Simulation summary

Within DFT (PBEsol), ordered Ta0.5Nb0.5C [R-3m] is found to have a unit-cell edge length a of 3.141 Å, a lattice parameter c of 15.40 Å, a calculated density of 11.28 g cm⁻³ and a mean nearest-neighbor separation of 2.218 Å.

Ge8NbTa2W [Pmmm] was studied in PET-OMAD-S (machine-learned potential) (remark: without LO-TO splitting), where its highest Γ-point phonon frequency equals 242 cm^-1.

BiILaNa [P4/mmm] was studied in PET-OMat-S (machine-learned potential), where its V/N equals 36.4 Å³ per atom.

ordered Hf0.5Zr0.5O2 [Pc] was studied in GW (G0W0 from PBEsol), where its calculated Eg equals 5.56 eV.

Within DFT (PBE), GaInN3Sc [P3m1] ((10-10)-plane biaxial strain: -0.8%) (remark: doubtful) is found to have a hole effective mass (harmonic mean over directions) of 0.683 m₀.

ordered PbS0.6Te0.4 [I4/mmm] ((110)-plane biaxial strain: +1.5%) was studied in PET-MAD-S 1.6 (machine-learned potential), where its V/N equals 31.0 Å³ per atom.

BaO6SrZr2 [Fm-3m] (at 16 gigapascals) was studied in DFT (PBE) (remark: doubtful), where its hole effective mass (harmonic mean over directions) equals 1.209 m₀.

Within DFT (r2SCAN), Li8GeO6 [P63cm] is found to have an arithmetic mean of the Voigt and Reuss shear moduli of 56.83 GPa, a VRH Young's modulus of 138.3 GPa, an elastic constant C11 of 153.2 GPa, an elastic constant C12 of 46.72 GPa and an elastic constant C13 of 46.46 GPa.